First-principles data

InGaZnO₄ in a low-density amorphous state at 5.53 g/cm³, O atom (bonded to 1 In and 3 Zn at 1.99 to 2.15 Å), melt-quench model no. 5, without defects / r2SCAN (remark: such values missed their lab check; a learned potential made the glass) / C_Q(¹⁷O): -2.48 MHz / asymmetry parameter of the nuclear quadrupole interaction: 0.85
decomposition of surface-bound CH₃C(O)C(CH)CH₂ to surface-bound CH₂C(CH)C(CH₂)O and hydrogen adatom on Ru(101̄1) / r²SCAN+rVV10//rev-vdW-DF2 (remark: not checked against measurements) / reaction energy with each species adsorbed separately: -0.41 eV
hydroxylated α-cristobalite SiO₂(101) (single silanols, 4.9 OH/nm²), C atom (in C13H17HfO4; bonded to H, 2 C and Hf; C-C 1.48 to 1.54 Å, C-Hf 2.29 Å) of the adsorbed product of the step O-Hf(MeCp)2(OMe)* + O3 → O-Hf(MeCp)(OMe)(MeCpO3)* (earlier: Hf(MeCp)2Me(OMe) binds at O-H and loses Me as CH4), 0.61 nm⁻² coverage / PBEsol ΔSCF on r²SCAN+rVV10 geometries (remark: its lab check passed, but had no case like this; the product may have lower forms) / C 1s BE (vs. E_vac of the adsorbate-free surface, one-point calibration to experiment): 289.33 eV
c-Si, defect pair of an O interstitial and substitutional Pt, charge -1, Cs symmetry, local vibrational mode: the highest of 2, an asymmetric Si-O-Si stretch / PBEsol at r²SCAN's lattice / ω_harm (64-site cell, 1 k-point): 1068 cm^-1
Al(NMe2)3 adsorbed on amorphous HfO2 with 6.7 OH per nm², intact molecule, surface coverage 0.84 nm^-2 / r²SCAN+rVV10 (remark: one small patch, and a learned potential made the glass; at best metastable, as a reacted form is lower in r2SCAN+rVV10) / min. d(N–Hf), adsorbate N to surface Hf: 2.45 angstrom / min. d(Al–O), adsorbate Al to surface O: 1.82 angstrom / length of the shortest O-H···N H-bond, measured from the surface H atom to the acceptor: 1.54 angstrom / largest change in Al-N bond length on adsorption: 0.133 angstrom / largest change in C-N bond length on adsorption: 0.040 angstrom / largest change in C-H bond length on adsorption: -0.012 angstrom